When a surface Rh atom (bonded to 9 Rh, and to Cl of the adsorbate; level with the adsorbate-free surface's top heavy atom; one of 6 alike) beside reacted WOCl4 (split into Cl2OW (on Rh) and 2 × Cl (on Rh)) on clean Rh(111) surface (coverage 1.01 × 10¹⁴ cm⁻²) is calculated with r²SCAN+rVV10 (remark: other products may be lower), the minimum Rh–Rh bond length is 2.61 Å, the Rh-Rh bond length (max) is 2.76 Å and the Rh(surface)-Cl(adsorbate) bond distance is 2.42 Å.